Calculated properties

Formula, Space group, Case, observed, Functional, Result
K2TaSbO6, "P4/mmm, no. 123", "nitrogen substitutional on oxygen (N_{O}) (next to 2 Ta), 8.33% N", -, DFT-PBEsol, total magnetization of the cell 1 μB; highest spin magnetic moment among all atomic sites 0.532 μB
tetragonal SiS2, I-42d, "(110) surface, 7.8 Å film", -, HSEsol, computed bandgap 3.32 eV
palladium silicide, "P31m, no. 157", "aluminum substitutional on silicon (Al_{Si}) (site 2 of 2), 1 in 9", -, r²SCAN+rVV10, density of electronic states g(E) within roughly 0.4 eV on either side of the Fermi level 0.245 states/eV per atom
β-Ga2O3, C2/m, "(100) surface, 11.8 Å film", -, PBE+D3(BJ), ionisation energy 6.92 eV
Ag2BrI, R3m, "(11-20) surface, 8.9 Å film", -, PET-MAD-S 1.6+D3(BJ) (machine-learned potential), surface energy 0.17 J/m2
magnesium germanium nitride, "R-3m, no. 166", -, -, DFT-PBEsol, lattice parameter a 2.964 angstrom; c 14.92 angstrom
GaAl6, C2/m, -, -, DFT-PBEsol, density of electronic states g(E) within roughly 0.2 eV on either side of the Fermi level 0.393 states/eV per atom
Zr2Rh2BiSb, "R3m, no. 160", "tin substitutional on bismuth (Sn_{Bi}), 1 in 4", -, DFT-PBE, lattice parameter a 4.498 angstrom; c 22.18 angstrom; mean dopant-site bond length (CN = 4) 2.765 angstrom; relative change in mean atomic volume -0.406 %
magnesium metasilicate, "C2/m, no. 12", "(100) slab, 15.5 Å film", "bulk MgSiO3 (enstatite, Pbca): band gap = 8.8 eV (300 K, normal-incidence specular reflectance)", DFT-PBEsol, computed direct band gap 3.336 eV
AlGa2As3, "P3m1, no. 156", "(11-20) slab, 10.0 Å film", -, DFT-PBEsol, computed bandgap 0.68 eV
BiSbSeTe2, -, freestanding sheet, -, DFT-PBE, electron affinity (EA) 4.55 eV
Be2YN2Br, P-6m2, "Te substituting for Br, 1 in 4", -, DFT-r2SCAN, lattice parameter a 3.097 angstrom; c 9.077 angstrom; mean dopant-site bond length (CN = 2) 2.403 angstrom; relative change in mean atomic volume 0.420 %
BaCaF4, R-3m, "(11-20) surface, 4.2 Å film", -, HSE06@PBE, computed bandgap 7.71 eV
Ga2AlNP2, "Imm2, no. 44", -, -, mBJ, computed largest Eg near the Fermi energy 1.200 eV; computed electronic gap between occupied and empty levels 1.200 eV
Ba2TiNbO6, Cmmm, "N substituting for O (next to 2 Ti), 1 in 18", -, DFT-r2SCAN, lattice parameter a 8.102 angstrom; b-axis length 8.099 angstrom; c 4.076 angstrom; mean dopant-site bond length (CN = 2) 1.907 angstrom; relative change in mean atomic volume 0.636 %
HfZrNi2Sn2, "R3m, no. 160", "(11-20) slab, 8.7 Å film", -, DFT-PBE, workfunction 4.09 eV